Calculated properties

DFT (r2SCAN) run on IrCuAl (space group C2/m), at 4 GPa finished: near-Fermi-level density of states (DOS, window half-width ≈ 0.2 eV) = 0.481 states/eV per atom
DFT-LDA run on LiCaTl₂ (space group F-43m) finished: near-Fermi-level density of states (DOS, window half-width ≈ 0.2 eV) = 0.575 states/eV per atom, mean Fermi speed = 5.953 10⁵ m/s
DFT-LDA run on Ni₂PBr (space group R3m) finished: near-Fermi-level density of states (DOS, window half-width ≈ 0.2 eV) = 1.072 states/eV per atom, mean Fermi speed = 2.714 10⁵ m/s, spin polarization around the Fermi energy = -16.56 %, largest single-site spin moment (m_max) = 0.194 μ_B
optB88-vdW run on Au3CuSn4 (space group C2/m), -2% biaxial strain in the (001) plane finished: near-Fermi-level density of states (DOS, window half-width ≈ 0.2 eV) = 0.358 states/eV per atom, strain energy E_s = 5.199 meV per atom, mean in-plane stress (negative in compression) = -1.856 GPa
DFT (PBE) run on Ga5PAs2Sb2 (space group R3m), at 1.5 GPa (remark: doubtful) finished: near-Fermi-level density of states (DOS, window half-width ≈ 0.2 eV) = 0.029 states/eV per atom
PBE+SOC run on TiNbSi2 (space group Cmmm), -1.2% biaxial strain in the (001) plane finished: near-Fermi-level density of states (DOS, window half-width ≈ 0.2 eV) = 0.537 states/eV per atom
DFT (PBEsol) run on PdNi₃GeSi₃ (space group Pm), -1.5% biaxial strain in the (100) plane finished: near-Fermi-level density of states (DOS, window half-width ≈ 0.2 eV) = 0.269 states/eV per atom, mean in-plane stress (negative in compression) = -3.824 GPa
optB86b-vdW run on Si2C3 (space group Imma), at 6 GPa (remark: doubtful: the k-mesh, or the interpolation on it, may be too coarse) finished: near-Fermi-level density of states (DOS, window half-width ≈ 0.2 eV) = 0.228 states/eV per atom
rSCAN run on BaAlSn (space group P-6m2) finished: near-Fermi-level density of states (DOS, window half-width ≈ 0.2 eV) = 0.454 states/eV per atom, mean Fermi speed = 5.364 10⁵ m/s
DFT (PBE) run on ScAlAs₂ (space group P4/mmm) (remark: doubtful) finished: near-Fermi-level density of states (DOS, window half-width ≈ 0.2 eV) = 0.221 states/eV per atom
BLYP run on CoPt₂NiAl₄ (space group Amm2), +4.5% biaxial strain in the (001) plane, other dimensions held finished: near-Fermi-level density of states (DOS, window half-width ≈ 0.2 eV) = 0.536 states/eV per atom
DFT (r2SCAN) run on FeCo₂PtB₄ (space group Pm) (remark: doubtful) finished: near-Fermi-level density of states (DOS, window half-width ≈ 0.2 eV) = 0.215 states/eV per atom
PBE+rVV10L run on rutile VO₂ (space group P4₂/mnm), +2.4% biaxial strain in the (110) plane finished: near-Fermi-level density of states (DOS, window half-width ≈ 0.2 eV) = 0.545 states/eV per atom, spin polarization around the Fermi energy = 98.24 %, largest single-site spin moment (m_max) = 1.091 μ_B
WC run on W₃RuN₄ (space group P3m1) finished: near-Fermi-level density of states (DOS, window half-width ≈ 0.2 eV) = 0.638 states/eV per atom
DFT (PBEsol) run on Ni₄HfZrSi₄ (space group Cmmm), +1% uniaxial strain along [010] finished: near-Fermi-level density of states (DOS, window half-width ≈ 0.2 eV) = 0.557 states/eV per atom, strain energy E_s = 0.768 meV per atom, stress along the uniaxial loading direction (positive for tension) = 1.804 GPa
RPBE run on Zr₆NiTe₂ (space group P-62m), +1.2% biaxial strain in the (0001) plane finished: near-Fermi-level density of states (DOS, window half-width ≈ 0.2 eV) = 0.672 states/eV per atom, strain energy E_s = 3.863 meV per atom, mean in-plane stress (negative in compression) = 2.273 GPa
DFT (PBE) run on ZrVSi₂ (space group Pmc2₁), on the lattice of ZrTiSi2 finished: near-Fermi-level density of states (DOS, window half-width ≈ 0.2 eV) = 0.686 states/eV per atom
DFT-LDA run on GaAl₂As₂Bi (space group P3m1), on the lattice of GaAl2As2Sb finished: near-Fermi-level density of states (DOS, window half-width ≈ 0.2 eV) = 0.036 states/eV per atom, G_VRH = 35.24 GPa, E_Hill = 90.41 GPa, single-crystal elastic constant C11 = 121.8 GPa, single-crystal elastic constant C12 = 46.37 GPa, single-crystal elastic constant C13 = 37.98 GPa
DFT (PBE) run on CoAl (space group P-6m2) finished: near-Fermi-level density of states (DOS, window half-width ≈ 0.2 eV) = 0.641 states/eV per atom, mean Fermi speed = 4.481 10⁵ m/s, spin polarization around the Fermi energy = -21.25 %, largest single-site spin moment (m_max) = 0.715 μ_B, directionally averaged bare plasma frequency = 5.929 eV, intraband plasma energy for polarisation parallel to the basal plane = 4.320 eV
WC run on TiAl₂ (space group Cmmm), -2.4% uniaxial strain along [100] finished: near-Fermi-level density of states (DOS, window half-width ≈ 0.2 eV) = 0.425 states/eV per atom
SCAN run on HfC (space group Fm-3m), on the lattice of NbC finished: near-Fermi-level density of states (DOS, window half-width ≈ 0.2 eV) = 0.124 states/eV per atom
LDA (VWN) run on B2 CoFe (space group Pm-3m), at 12 GPa finished: near-Fermi-level density of states (DOS, window half-width ≈ 0.2 eV) = 0.829 states/eV per atom, spin polarization around the Fermi energy = -69.11 %, largest single-site spin moment (m_max) = 2.591 μ_B; vs lab value: CoFe (Pm-3m) at ambient pressure: ordered moment 2.9 μB (for Fe)
optB88-vdW run on GaS (space group P63/mmc), started as NiAs type finished: near-Fermi-level density of states (DOS, window half-width ≈ 0.2 eV) = 0.324 states/eV per atom, mean Fermi speed = 6.867 10⁵ m/s, ΔE relative to P-6m2 = 231.2 meV per atom
DFT (PBEsol) run on alpha-WB (space group I41/amd), -2% uniaxial strain along [110] (remark: doubtful: the average over energy may be far from the value at the Fermi level itself, and can even change the other way) finished: near-Fermi-level density of states (DOS, window half-width ≈ 0.2 eV) = 0.299 states/eV per atom
PW91 run on NbW₂Mo (space group Pmmm) finished: near-Fermi-level density of states (DOS, window half-width ≈ 0.2 eV) = 0.442 states/eV per atom, mean Fermi speed = 7.465 10⁵ m/s
LAK run on TiTaMo₄ (space group P2/m), +0.75% biaxial strain in the (001) plane finished: near-Fermi-level density of states (DOS, window half-width ≈ 0.2 eV) = 0.786 states/eV per atom
DFT (PBEsol) run on L10 NiFe (space group P4/mmm), -1% biaxial strain in the (001) plane finished: near-Fermi-level density of states (DOS, window half-width ≈ 0.2 eV) = 0.641 states/eV per atom, mean Fermi speed = 4.557 10⁵ m/s, spin polarization around the Fermi energy = -26.59 %, largest single-site spin moment (m_max) = 2.495 μ_B, strain energy E_s = 2.251 meV per atom, mean in-plane stress (negative in compression) = -3.049 GPa; vs lab value: unstrained Fe0.5Ni0.5 (alloy, Fm-3m): ordered moment 2.54 μB (single crystal, for Fe, 300 K, disordered, neutron scattering)
DFT (PBE) run on Ti₂CN (space group Pmmn), +1.6% uniaxial strain along [010] finished: near-Fermi-level density of states (DOS, window half-width ≈ 0.2 eV) = 0.302 states/eV per atom
DFT-LDA run on HfZrCN (space group R3m) finished: near-Fermi-level density of states (DOS, window half-width ≈ 0.2 eV) = 0.242 states/eV per atom, mean Fermi speed = 8.506 10⁵ m/s
DFT (PBE) run on HfZrNbN3 (space group I4mm), +3% biaxial strain in the (001) plane finished: near-Fermi-level density of states (DOS, window half-width ≈ 0.2 eV) = 0.394 states/eV per atom, strain energy E_s = 37.64 meV per atom, mean in-plane stress (negative in compression) = 16.56 GPa
DFT (PBEsol) run on BaNbSb2 (space group I4/mmm), on the lattice of BaWSb2 (remark: doubtful) finished: near-Fermi-level density of states (DOS, window half-width ≈ 0.2 eV) = 0.563 states/eV per atom
DFT (PBE) run on PtF₂ (space group P4₂/mnm) (remark: doubtful: the cells may be in different spin or electronic states, so their differences needn't come from the stated change) finished: near-Fermi-level density of states (DOS, window half-width ≈ 0.2 eV) = 0.705 states/eV per atom